DFT results

| Compound | Symmetry | Case | Theory | Volume per atom [Å3/atom] |
|---|---|---|---|---|
| ZrGe3Si2N8 | R-3m | - | DFT-r2SCAN | 10.1 |
| InAlN2 | I-42d | -1% uniaxial strain along [001] | SevenNet-0 (machine-learned potential) | 13.1 |
| NaFeTiS4 | Cm | at 2.5 GPa | DFT-PBEsol | 17.4 |
| NbVAl2 | I4/mmm | - | DFT-r2SCAN | 15.4 |